First-principles data

When NaBrF<sub>6</sub> in C2/m is calculated with r2SCAN+rVV10, the ΔE<sub>f</sub> is -1.5 eV atom⁻¹.
When MgFe<sub>2</sub>RuC in P4/mmm is calculated with r²SCAN, the max. atomic-sphere spin moment m<sub>s</sub> is 2.37 μ_B and the energy of the lowest competing magnetic order relative to the lowest altermagnetic order is -179 meV per magnetic atom.
When Mg2Rh5B2As in P4/mbm is calculated with r²SCAN, the real relative permittivity (n² − k²) at 633 nm is 4.2 and the imaginary relative permittivity (2nk) at 633 nm is 19.
When Cu<sub>5</sub>S<sub>2</sub>Cl<sub>2</sub> in C2/m is calculated with r²SCAN, the ΔE<sub>f</sub> is -0.4 eV atom⁻¹.
We ran r2SCAN+rVV10 on Ca<sub>2</sub>IrB in R3m and found that its real relative permittivity (n² − k²) at 633 nm is 0.70 and its imaginary relative permittivity (2nk) at 633 nm is 7.2.
When BaAg<sub>2</sub>Zn<sub>3</sub> in C2/m is calculated with r²SCAN, the real relative permittivity (n² − k²) at 633 nm is -12 and the imaginary relative permittivity (2nk) at 633 nm is 13.
We ran r²SCAN on CuPSe<sub>3</sub> in P4<sub>2</sub>/mnm and found that its ∂E<sub>g</sub>/∂p is -62.9 meV/GPa, its theoretical band-gap deformation potential dE_g/d ln V is 1.41 eV and its bulk modulus (K) is 22.3 GPa.
We ran r²SCAN on Pd<sub>6</sub>SbTe<sub>2</sub> in I4mm and found that its D(E<sub>F</sub>) with spin-orbit interaction is 0.46 per eV per atom.
We ran r²SCAN on Sc<sub>2</sub>IrAuC in P4/mmm and found that its plasma energy ħω_p is 4.00 eV, its √⟨v_F²⟩ is 6.20 ×10⁵ m/s, its resistivity–mean free path product (ρλ) is 20.7 ×10⁻¹⁶ Ω m², its lowest free-carrier plasma energy is 3.58 eV, its maximum plasma energy ħω_p is 4.20 eV and its resistivity × MFP along the best axis is 19.5 ×10⁻¹⁶ Ω m².
We ran r2SCAN shifted to the HSE06 gap on BaPbGa<sub>4</sub>O<sub>8</sub> in Imm2 and found that its n(0) is 1.89, its clamped-ion dielectric permittivity ε(∞) is 3.56, its real part of the complex refractive index at 589 nm is 1.93, its long-wavelength birefringence is 0.025, its Δn at 589 nm is 0.026 and its Abbe number is 30.
We ran r2SCAN+U on triclinic Rb7DyFe6O34P8 in #2 and found that its ΔE<sub>f</sub> is -2.4 eV atom⁻¹.
We ran r2SCAN+rVV10 on LiSH·H<sub>2</sub>O in C2/m and found that its first-neighbor distance r(O–H) is 0.99 angstrom, its first-neighbor distance r(H–S) is 1.35 angstrom and its first-neighbor distance r(Li–O) is 2.02 angstrom.
When Li<sub>2</sub>CaAt<sub>4</sub> in C2/m is calculated with r2SCAN+rVV10, the energy spacing of the two uppermost valence bands is 0.06 eV.
When CaGe in Cmcm is calculated with r²SCAN, the reflectivity (450 nm) is 43 %, the reflectivity (550 nm) is 43 %, the reflectivity (633 nm) is 35 % and the reflectivity (650 nm) is 35 %.
We ran r2SCAN+rVV10 on LiCrP<sub>2</sub>S<sub>6</sub> in C2/c and found that its CBM effective mass is 5.00 mₑ.
When NaCl-type SnTe is calculated with r2SCAN+rVV10, the N_5s(E<sub>F</sub>) of Sn in states/(eV·Sn atom) is 0.00, the N_5p(E<sub>F</sub>) of Sn in states/(eV·Sn atom) is 0.003, the N_5s(E<sub>F</sub>) of Te in states/(eV·Te atom) is 0.001 and the N_5p(E<sub>F</sub>) of Te in states/(eV·Te atom) is 0.00.